alpha-cristobalite SiO2 (101) surface carrying 4.9 × 10¹⁴ single silanols/cm², band of the Mo-O stretch of O bonded to Mo and Si (mixed with the Si-O stretch of O bonded to Mo and Si; one mode per cell) at the reacting site before the step O-MoCl4* + N2H4 → O-MoCl3(NHNH2)* + HCl (earlier: MoCl5 binds at O-H and loses Cl as HCl), 1.6 nm² per periodic cell
functional: r²SCAN+rVV10
remark: such values missed their lab check in r2SCAN+rVV10
harmonic frequency: 958 cm-1

Ti(C6H6) adsorbed on Si/Ti-terminated C54-TiSi2(131) (axes a < b < c)
functional: rev-vdW-DF2
remark: this method missed its lab check
energy of formation from Ti(s), CH4(g) and H2(g): 4.26 eV

Si, Cr(i)–Zn(Si) center, total spin moment of 4 μB in the 0 charge state and 5 μB in the -1 charge state
functional: DD-r²SCAN
remark: such barriers missed their lab check, and real ones can be far lower
nonradiative electron capture barrier in the Marcus approximation, charge state 0 before capture: 0.15 eV
Marcus barrier for hole capture in charge state -1: 1.79 eV

B-precovered Ru(0001) (23.6 B per nm²) with adsorbed RuF5, slab cell with a surface area of 1.02 nm²
functional: optB88-vdW//rev-vdW-DF2
remark: the same calculation in rev-vdW-DF2 missed its lab check on clean surfaces; the surface itself rearranges; the layer rearranges into a higher form than its reference, and a lower one may exist; an adsorbed state may be short-lived; it may split as it lands; the layer has a lower arrangement that the search missed; the search may have missed a lower arrangement of the layer
energy of adsorption (negative = exothermic): -5.47 eV
change in adsorption energy relative to the clean surface (positive = weaker binding): -0.96 eV